Q: What does r²SCAN give for CdSnZnO3 [P21/m] (remark: doubtful)?
A: The harmonic mean of the directional hole effective masses is 0.945 m_e.

Q: What does r²SCAN give for tetragonal Mg₃SnSe₄(100) [I-42m] (thickness t = 6.1 Å)?
A: The electron affinity is 4.16 eV.